First-principles data

aluminum arsenide (F-43m), primary knock-on aluminum atom, PKA bonded to 4 As, 144-atom supercell, T = 0 K, recoil about 3° off [100] and 53° from the direction to a bonded neighbor, impact parameter 1.8 Å with the As atom 4.3 Å ahead, single trajectory at a PKA energy of 24.8 eV
functional: RPBE on r²SCAN geometries
remark: not checked against measurements
energy stored in the relaxed damage: 5.62 eV